Formula  Symmetry  Case  Method  Remark  Result
As2 Au1 Ba4 Cu1  No. 129  (2,2) superlattice  DFT-PBEsol  doubtful: the k-points may have missed a band edge, or a crossing of bands  m_h* (harmonic average over directions) 0.194 m_e
Mg2CoRhGa3  Cm  1 + 1 superlattice  DFT-PBEsol  -  density of states N(E) averaged over approximately E_F ± 0.4 eV 0.468 states/eV per atom
Co1 Mn2 Pd1  No. 166  -  DFT (r2SCAN)  -  density of states N(E) averaged over approximately E_F ± 0.4 eV 0.523 states/eV per atom; spin polarisation in the vicinity of the Fermi level -40.81 %; largest on-site spin moment 3.837 μB
B1 Cr1 Mo1  No. 127  (1,1) superlattice  hybrid DFT (HSE06)  -  density of states N(E) averaged over approximately E_F ± 0.4 eV 0.477 states/eV per atom
Mo1 S2 Se1 Te1 Ti1  No. 156  (1,1) superlattice  r2SCAN+rVV10  -  E_f -1.0 eV/atom
ordered Mg0.5Cd0.5Se  No. 12  -  DFT (r2SCAN)  -  lattice parameter a 13.10 Å; lattice parameter b 3.948 Å; length of lattice vector c 6.850 Å; density 5.609 g/cm^3; mean distance to the closest neighbouring atom 2.776 Å; β (conventional cell) 100.0 °
Si1 Ta1  No. 62  -  DFT (r2SCAN)  -  density 11.43 g/cm^3; mean distance to the closest neighbouring atom 2.495 Å; lattice parameter a 6.408 Å; lattice parameter b 3.826 Å; length of lattice vector c 4.953 Å; mean separation ⟨d⟩ between tantalum and its 7 closest neighbors 2.638 Å
ordered Cs0.5K0.5AuCl4  No. 5  (1,1) superlattice  PET-OMAD-S+D3(BJ) (machine-learned potential)  -  bulk elastic modulus 15 GPa